r2SCAN+D4 run on zirconium tantalum telluride (Zr2TaTe6) (C2/m), (20-1) surface plane finished: work function = 4.77 eV
r2SCAN run on Pd-Ag compound Pd4Ag3 (Immm), (110) surface plane finished: work function = 4.94 eV
r2SCAN run on Sc-Zr-Au compound ScZrAu4 (P4/mmm), (110) surface plane finished: work function = 4.36 eV
r2SCAN run on cubic perovskite BaNbO3(211) surface (Pm-3m) finished: work function = 2.55 eV
r2SCAN run on CrB-type HfNi(111) surface, ISPIN = 1 finished: work function = 4.06 eV
r2SCAN run on zirconium lead boride (Zr5Pb3B) (P6_3/mcm), (10-10) surface plane finished: work function = 4.24 eV
r2SCAN run on Ni-Cu-Al compound NiCu4Al5 (C2/m), (11-2) surface plane, ISPIN = 1 finished: work function = 4.31 eV
PBEsol run on Hf2Nb2C3 (R-3m), (0001) surface finished: work function = 4.59 eV
r2SCAN run on ordered TiGe0.25Si1.75(2-13) surface (P-1) finished: work function = 4.48 eV
r2SCAN run on Ta-Os compound TaOs3 (Pm-3m), (111) surface plane finished: work function = 5.00 eV
r2SCAN run on W4B3 (C2/m), (111) surface finished: work function = 5.05 eV
r2SCAN run on lanthanum scandium platinum germanide (LaScPt2Ge2) (P-3m1), (01-12) surface plane finished: work function = 3.30 eV